DFT results

crystal & symmetry & theory & formation enthalpy [eV/atom] \\
\hline
CGeSm$_{3}$ & Pm$\bar{3}$m & r2SCAN & -0.54 \\